First-principles data

- Mg6CuGa2 [P-62m], neutral Ga-on-Mg antisite (12-fold site), 27-atom cell, from the pure elements: mBEEF (remark: doubtful: it includes the strain energy of another functional's geometry) ΔE_f -0.2 eV